the solution equilibrium [La(H₂O)₉]^3+ + NO₃^- <=> [La(NO₃)(H₂O)₇]^2+ + 2 H₂O with water as the solvent (ligand, in any protonation state: nitrate) was studied in ωB97M-V/C-PCM//B3LYP-D4 with no outer waters (remark: the same calculation in ωB97M-V/SMD missed its lab check), where its log10 of the association constant at 25 °C equals -2.5. the aqueous equilibrium [Mn(H2O)6]²⁺ + C6H5N3 ⇌ [Mn(C6H5N3)(H2O)5]²⁺ + H2O (ligand, in any protonation state: benzotriazole) was studied in PBE0-D3(BJ)/SMD//B3LYP-D4 with no outer waters (remark: the same calculation in ωB97M-V/SMD missed its lab check; the method's mean absolute error on like measurements is 8.8 log units), where its log10 of the association constant at 25 °C equals -0.2. Within ωB97M-V/SMD//B3LYP-D4 with no outer waters, the aqueous-phase ligand exchange between [SbCl₅(H₂O)] and Cl⁻ yielding [SbCl₆]⁻ + H₂O (remark: this method missed its lab check; the method's mean absolute error on like measurements is 8.1 log units) is found to have a log10 of the association constant at 25 °C of 14.4 and a standard Gibbs free energy of reaction at 25 °C of -82.3 kJ/mol. the aqueous equilibrium [Pt(H2O)4]²⁺ + C3H3N2⁻ ⇌ [Pt(C3H4N2)(OH)(H2O)2]⁺ + H2O (ligand, in any protonation state: imidazole) was studied in LC-ωPBE-D3(BJ)/SMD//B3LYP-D4 with no outer waters (remark: the same calculation in ωB97M-V/SMD missed its lab check; the method's mean absolute error on like measurements is 8.8 log units), where its log10 of the association constant at 25 °C equals 36.4. Within PBE0-D3(BJ)/SMD//B3LYP-D4 with no outer waters, coordination of the H₂PO₄⁻ anion to [Ni(H₂PO₄)(H₂O)₅]⁺ in water to yield neutral [Ni(H₂PO₄)₂(H₂O)₄] and release one H₂O (ligand, in any protonation state: phosphate) (remark: the same calculation in ωB97M-V/SMD missed its lab check; the method's mean absolute error on like measurements is 8.8 log units) is found to have a log10 of the association constant at 25 °C of 6.4. Within LC-ωPBE-D3(BJ)/SMD//B3LYP-D4 with no outer waters, the reaction [Fe(NH₃)(H₂O)₅]²⁺ + NH₃ ⇌ [Fe(NH₃)₂(H₂O)₄]²⁺ + H₂O in aqueous solution (remark: the same calculation in ωB97M-V/SMD missed its lab check; the method's mean absolute error on like measurements is 8.8 log units) is found to have a log10 of the association constant at 25 °C of 4.1. Within ωB97M-V/C-PCM//B3LYP-D4 with no outer waters, the aqueous equilibrium [Ru(H2O)6]³⁺ + C2H6O7P2²⁻ ⇌ [Ru(C2H6O7P2)(H2O)4]⁺ + 2 H2O (ligand, in any protonation state: 1-hydroxyethane-1,1-diphosphonate) (remark: the same calculation in ωB97M-V/SMD missed its lab check) is found to have a log10 of the association constant at 25 °C of 42.8. the complexation equilibrium [Cu(H₂O)₆]²⁺ + C₃H₆NO₂⁻ ⇌ [Cu(C₃H₆NO₂)(H₂O)₃]⁺ + 3 H₂O in water (ligand, in any protonation state: L-alaninate) was studied in r²SCAN-D4/SMD//B3LYP-D4 with 12 explicit outer waters (remark: the same calculation in ωB97M-V/SMD missed its lab check; the method's mean absolute error on like measurements is 1.9 log units), where its log10 of the association constant at 25 °C equals 11.7.